formula, case, method, remark, activation energy from the adsorbed state [eV], transition state energy ETS referenced to the non-interacting reactants [eV], reverse barrier from the adsorbed products [eV], "largest energy rise from any state to any later state along the reaction coordinate, including product desorption [eV]"
"SiO2(101) (α-cristobalite, 4.9 single silanols/nm²)", "reaction Sn-O-H* + SiCl4 → Sn-O-SiCl3* + HCl (next cycle's ligand exchange; following O-H* + SnCl4 → O-SnCl3* + HCl and then O-SnCl3* + H2O → O-SnCl2(OH)* + HCl and then O-SnCl2(OH)* + H2O → O-SnCl(OH)2* + HCl and then O-SnCl(OH)2* + H2O → O-Sn(OH)3* + HCl; the grafted Sn is bonded to one O and one OH of the surface), simulation box cross-sectional area: 1.63 nm2", r2SCAN+rVV10, this method missed its lab check on barriers; a higher saddle may lie on the way; the starting surface has a lower form, 0.42, -0.11, 0.80, 0.42